crystal, space group, case, method, result
Hf2Zr3S10, -, sheet, r²SCAN, lowest optical phonon at the zone centre (negative if imaginary) 28.34 cm⁻¹
trigonal Sn2Ge3Si3, P3m1, -, MACE-MPA-0 (machine-learned potential), lowest optical phonon at the zone centre (negative if imaginary) 45.43 cm⁻¹
Te-I, -, "+3.6% uniaxial strain along [0001], other dimensions held", PBE+D3(BJ), lowest optical phonon at the zone centre (negative if imaginary) 77.28 cm⁻¹
wurtzite CdTe, P63mc, "+1.5% uniaxial strain along [1-100], other dimensions held", GGA-PBEsol, lowest optical phonon at the zone centre (negative if imaginary) 28.40 cm⁻¹
rhombohedral Zn5Se2Te3, R3m, -, PET-MAD-S 1.6 (machine-learned potential), lowest optical phonon at the zone centre (negative if imaginary) 33.95 cm⁻¹
tetragonal Ga3In2As5, I-4m2, "+2.25% uniaxial strain along [110], other dimensions held", GGA-PBEsol, lowest optical phonon at the zone centre (negative if imaginary) 45.62 cm⁻¹
orthorhombic Ti3HfSi8, C222, -, SevenNet-l3i5 (machine-learned potential), lowest optical phonon at the zone centre (negative if imaginary) 121.9 cm⁻¹
KMgP, P4/nmm, -, GGA-PBEsol, lowest optical phonon at the zone centre (negative if imaginary) 107.2 cm⁻¹
KBiHfTiO6, F-43m, -, MACE-MPA-0+D3(BJ) (machine-learned potential), lowest optical phonon at the zone centre (negative if imaginary) -233.5 cm⁻¹
orthorhombic Ti2NiCo3, Amm2, -, EAM (force field), lowest optical phonon at the zone centre (negative if imaginary) 138.0 cm⁻¹
Li2ClF, P4/mmm, -1.5% uniaxial strain along [100], GGA-PBE, lowest optical phonon at the zone centre (negative if imaginary) -259.0 cm⁻¹; mean electronic relative permittivity 2.546; long-wavelength refractive index (mean over directions) 1.595
double perovskite Ba2ScNbO6, Fm-3m, "+1.6% biaxial strain in the (001) plane, other dimensions held", GGA-PBEsol, lowest optical phonon at the zone centre (negative if imaginary) 79.64 cm⁻¹; mean electronic relative permittivity 5.248; long-wavelength refractive index (mean over directions) 2.291; birefringence (extraordinary less ordinary index) 0.009